Calculated properties

Ti<sub>2</sub>CoZn<sub>2</sub> (I4/mmm) by r2SCAN -> average net Bader charge per Ti atom 1.15 e, average net Bader charge per Co atom -1.34 e, average net Bader charge per Zn atom -0.48 e